Simulation summary

* Mo3Fe (Pm-3n): AM05 density of states within about 0.2 eV of the Fermi level 0.909 states/eV per atom, largest spin moment on one atom 1.734 μB